First-principles data

r2SCAN run on intermetallic Ni3AgIn2Bi (space group Cm) finished: ⟨d⟩ from the In site to its 5 NNs = 2.684 Å